1. W2NCl9 (P2_1/c, No. 14), Co_i center: r2SCAN+rVV10, against HSE06's band edges donor transition level below the conduction band minimum 0.21 eV, trap depth of the deepest defect level, relative to the nearest band edge 0.87 eV
2. Sr4Bi2O (I4mm, No. 107), Sb_Sr center: r2SCAN+rVV10, against HSE06's band edges donor transition level below the conduction band minimum 0.84 eV, acceptor charge transition level referenced to the VBM 0.61 eV, trap depth of the deepest defect level, relative to the nearest band edge 0.61 eV